DFT results

compound; space group; system; functional; remark; result
C15 NbCr2; Fd-3m; ε = +2.4% along [110], all other strain components zero; HSE06; -; lowest optical phonon at the zone centre (negative if imaginary) 185.6 cm⁻¹
Li3CeBi2; P-3m1; -1.5% biaxial strain in the (10-10) plane; WC; -; magnetic moment 0.16 μB per atom
Y2RuCo3; R-3m; constrained to the Sc2RuCo3 lattice; r2SCAN; without LO-TO splitting; highest zone-center phonon 326 cm⁻¹
SrGa2S2Se2; Cccm; -; PBEsol; -; static dielectric constant 10.3
WMoN; P2/m; -; r2SCAN; -; "density of states within about 0.2 eV of the Fermi level 0.526 states/eV per atom; Drude plasma energy (mean over directions) 4.367 eV; resistivity times mean free path, ρλ (mean over directions) 11.36 10⁻¹⁶ Ω m²"
CdAlGaSe3Te; P1; +3% equibiaxial strain in (100); SOGGA; -; volume 27.5 Å³ per atom
TlBr2I; C2/m; -; rVV10; -; calculated smallest direct gap 1.660 eV
Ti4Pt4Ge3Si; Amm2; -; PET-OMAD-S (machine-learned potential); -; "shear modulus (Hill average) 61.00 GPa; Young's modulus (Hill average) 162.2 GPa; Poisson's ratio (Hill average) 0.330; longitudinal speed of sound in a polycrystal 4.936 km/s; transverse speed of sound in a polycrystal 2.488 km/s; elastic Debye temperature 322.4 K"
MgNb2Ni3; P4/mmm; +1.6% biaxial strain in the (001) plane; HSE06; without LO-TO splitting; highest zone-center phonon 278 cm⁻¹
NiRhAl3; Cmcm; -; HSE06; -; calculated band gap 0.00 eV
V5Cr3; R32; -; HISS; doubtful: it relaxed to a cell whose proportions differ from the given one's by over 8%; volume 12.4 Å³ per atom
Si6GeC5; P31m; sheared by +3% between the [1-100] and [0001] axes; HSE06; -; "mean distance to the nearest neighbour 1.929 Å; shortest distance from Si to its first shell of neighbours 1.864 Å; longest distance from Si to its first shell of neighbours 1.971 Å"